Computed values

At the DFT (r2SCAN) level, an O atom (bonded to 1 Ga and 2 Zn; to 2 Ga and 1 Zn without the defect; 2.40 Å from the defect) at an O vacancy (charge +2; the missing O was bonded to 1 In, 1 Ga and 2 Zn; nearest metals Zn at 2.2 Å, Zn at 2.4 Å, In at 2.4 Å, Ga at 3.0 Å and In at 3.6 Å) in amorphous-phase InGaZnO4 (remark: not checked against measurements; a learned potential made the glass; includes a lasting rearrangement of the glass; without the cell's charged background, about 0.2 eV higher per unit of positive charge; with the core hole its sign may differ) shows an initial-state O 1s binding-energy shift (relative to its element's mean in the defect-free film) of -0.64 eV and an initial-state O 1s binding-energy shift (relative to the same atom without the defect) of -0.61 eV.